Calculated properties

Within r²SCAN, a (100)-oriented surface of Rh<sub>2</sub>Si (Pnma, no. 62) (5.4 Å thick film) is found to have a density of states within about 0.2 eV of the Fermi level of 0.681 states/eV per atom.